Calculations on the neutral V_I defect (4-fold site) in Li2TlI3 (P-4m2) (48 atoms per supercell) with r2SCAN meta-GGA yield a mean outward shift of the defect site's first shell of neighbours of 0.679 Å and a largest shift of a host atom of 0.680 Å.